| formula | case | theory | remark | C_Q(¹⁷O) [MHz] | quadrupolar asymmetry |
|---|---|---|---|---|---|
| amorphous InGaZnO4 of low density (4.75 g/cm³) | O atom (bonded to 2 In and 1 Zn at 1.91 to 2.18 Å), defect-free, quenched sample 3 | r²SCAN | such values missed their lab check; a learned potential made the glass; the sign means little, as η is near 1 | -3.24 | 0.93 |